r2SCAN+rVV10 run on RP-structured Ca3Zr2O7, (001) film at +2% biaxial strain, space group Cmc21 (remark: not checked against measurements) finished: Zr effective coordination number = 5.9, Δr_max(Zr) from the ideal site = 0.15 angstrom, Δr_max(O) from the ideal site = 0.70 angstrom
DFT-HSE06 run on F_O defect in a-In-Ga-O (In/Ga = 2/1), 3-fold O site, pre-defect distances 1.92/1.94 Å to Ga and 2.06 Å to In (remark: a learned potential made the glass; not checked against measurements; one site in one model; includes a lasting rearrangement of the glass) finished: energy change on filling the oxygen vacancy from ½F2 (charge 0 before and +1 after, Fermi level at the conduction band edge, negative if favourable) = -4.47 eV, energy change on filling the oxygen vacancy from ½F2 (charge +2 before and +1 after, Fermi level at the conduction band edge, negative if favourable) = -3.49 eV
r2SCAN+rVV10 run on Al(100) surface carrying 6.3 adsorbed fluorine atoms per nm², with no termination before adsorption, surface unit cell of 1.27 nm² (remark: a rebuilt layer, which a real surface needn't reach) finished: initial-state mean Bader charge of the surface aluminum atoms that go on to bond 1 added F = 0.00 e, initial mean bond distance to back-bonded Al neighbours, intact bonds, for surface Al that takes up 1 added F = 2.842 angstrom, avg. Al-Al back bond length, modified surface, intact bonds, surface Al with 1 added F = 2.845 angstrom
ωB97M-V//ωB97X-D3(BJ) run on gaseous MoMeCl, name: chloro(methyl)molybdenum finished: spin multiplicity of the ground state = 5